First-principles data

NbTeBr3 (P2/c); r2SCAN+rVV10; effective mass of holes at 7° to the a-axis 1.2 m₀; hole effective mass mh* at 7° from the (001) normal 1.9 m₀; effective mass of holes in the b direction 48 m₀
MoAuAl2 (P4/mmm); DFT-r2SCAN; avg. Im ε_inter for λ from 800 to 2500 nm 13
neodymium tetraboride (P4/mbm); DFT-r2SCAN; mean Bader charge on neodymium atoms 1.64 e; mean Bader charge on boron atoms -0.41 e
Ba2CuAu3Sn4 (P-4m2); DFT-r2SCAN; DOS at EF with SOC 0.40 per eV per atom
RuBe2 (P63/mmc); DFT-r2SCAN; ΔEf -0.3 eV/atom
MgFePd14 (P4/mmm); DFT-HSE06; calculated bandgap 0.0 eV
HfZr5In3 (P63/mcm); DFT-r2SCAN (remark: metallic, and in good metals electrons carry most of the heat); ratio of bulk modulus to shear modulus 2.05; longitudinal sound velocity 4.63 km s⁻¹; transverse wave speed cT 2.52 km s⁻¹; average elastic wave velocity vm 2.81 km s⁻¹; Debye temperature (ΘD) 297 K; amorphous limit of the lattice thermal conductivity 0.68 W m⁻¹ K⁻¹
Ba3ZnTe2O9 (P-3m1); DFT-r2SCAN; calculated bandgap 0.0 eV
PbGa2NpCl8 (P2/m); r2SCAN+rVV10; DOS effective mass md* of the conduction band 16 m₀; CB effective density of states at 300 K 1.6e+21 cm^-3; CB1–CB2 separation within the CBM spin channel 0.02 eV; hole effective mass 5.6 m₀; m*_DOS,h 7.2 m₀; Nv at 300 K 4.9e+20 cm^-3
ordered Na1.5Li0.5PaTe3 (C2/m); r2SCAN+rVV10; ΔEf -1.1 eV/atom
C5H3ClN6Pd (C2/c); r2SCAN+rVV10; C–H nearest-neighbor distance 1.08 Å; C–N nearest-neighbor distance 1.32 Å; shortest N–N bond length 1.32 Å; Pd–N nearest-neighbor distance 2.01 Å; Pd–Cl nearest-neighbor distance 2.29 Å
TlTi5Se8 (C2/m); DFT-r2SCAN; unscreened Drude plasma energy 1.34 eV; smallest principal Drude plasma energy ħω_p 0.60 eV; lowest plasmon energy 19.70 eV; fraction of incident sunlight absorbed by an opaque specimen 65 %; visible transmittance T_vis at a film thickness of 10 nm 49 %; hyperbolic bandwidth 0.00 eV